Computed values

According to HSE06, cubic RuPtAgAl [F4̄3m] has a density of states within about 0.2 eV of the Fermi energy of 0.518 states/eV per atom, a spin polarisation near the Fermi level of -44.66 % and a largest local magnetic moment (spin contribution) of 1.762 μ_B.

At the LDA level, tetragonal Fe₂PtAgNi₄ [P4/mmm] shows a lowest optical-branch frequency at the BZ center (negative for an imaginary mode) of 123.8 1/cm.